tetragonal platinous sulfide was studied in PBEsol, where its bulk elastic modulus equals 149 GPa.
CsScTe₂ (R-3m, #166) was studied in PBEsol, where its bulk elastic modulus equals 32 GPa.
Within SevenNet-l3i5 (machine-learned potential), CdHgTe₄Zn₂ (P-4m2, #115) is found to have a bulk elastic modulus of 39 GPa.
ZnCd2SeTe2 (P3m1) was studied in PET-OMAD-S (machine-learned potential), where its bulk elastic modulus equals 45 GPa.
Within PET-MAD-S 1.6 (machine-learned potential), AcCs₂LaS₄ (P2/m, #10) is found to have a bulk elastic modulus of 41 GPa.
Within LDA, CGe₃Si₂ (P3m1, #156) is found to have a bulk elastic modulus of 100 GPa.
Al₂BiLaO₆ (R3, #146) was studied in LDA, where its bulk elastic modulus equals 180 GPa.
CuGe₂PdSr (I-4m2, #119) was studied in PBEsol, where its bulk elastic modulus equals 86 GPa.